DFT results

DFT-PBEsol run on cuprite Cu2O, -1.5% uniaxial strain parallel to [110] finished: E_strain = 0.127 meV per atom, uniaxial tensile stress (negative in compression) = -0.216 GPa
MS-PBEl run on Pb4CdSTe4 [R-3m, rhombohedral] finished: hole conductivity effective mass (directional harmonic mean) = 0.231 m_e